Calculated properties

According to PET-OMat-S (machine-learned potential), TiRuNiSi2 (I-4m2) has an elastic tensor component C44 of 53.92 GPa, a Poisson's ratio (Voigt–Reuss–Hill average) of 0.346, a longitudinal acoustic velocity (polycrystalline average) of 6.403 km s⁻¹, a transverse elastic wave velocity in the polycrystal of 3.106 km s⁻¹ and a Θ_D (elastic) of 430.3 K.
According to r2SCAN+rVV10, NiN6H12O4 (C2/m, monoclinic) (+1.2% uniaxial strain along [010]) has a highest spin moment of any atom of 1.572 μ_B, an energy relative to the unstrained structure of 0.004 meV atom⁻¹ and an axial stress under uniaxial loading (tensile positive) of 0.405 GPa.